Computed values

## lutetium scandium tantalum oxide (LuScTa2O8) [#8]
HSEsol results
theoretical bandgap energy: 5.16 eV

## Al, (311) surface plane, 6.1 Å film
LDA results
theoretical bandgap energy: 0.00 eV
experiment: bulk Al (Fm-3m): band gap 0 eV (a metal, no gap)

## indium sulfide (InS), 2D slab
HSE06@PBE results
theoretical bandgap energy: 2.82 eV

## CCo2Se [#31], (100) surface plane, 4.2 Å film
AM05 results
theoretical bandgap energy: 0.00 eV